DFT results

formula; symmetry; theory; result
triclinic C14H9Cl3N2; P-1; r2SCAN+rVV10; "minimum carbon–hydrogen bond distance d_min 1.08 angstrom; minimum carbon–nitrogen bond distance d_min 1.31 angstrom; minimum C–C interatomic distance 1.38 angstrom; minimum carbon–chlorine bond distance d_min 1.71 angstrom"
monoclinic Rb2KIrF6; C2/m; r²SCAN; "absolute value of eQV_zz/h at the potassium nucleus 1.20 MHz; highest K NQR frequency 0.639 MHz"